## monoclinic HfO2, complex formed by Zr at the Hf position and the O vacancy, charge +2, on the O site with 3 Hf at 2.04 to 2.14 Å, atom: Zr with 6 O at 2.03 to 2.21 Å, part of the defect
r2SCAN ΔSCF results
remark: such values missed their lab check, which had only other elements
initial-state part of the Zr 3d shift (relative to Zr on Hf's site at charge 0): 0.60 eV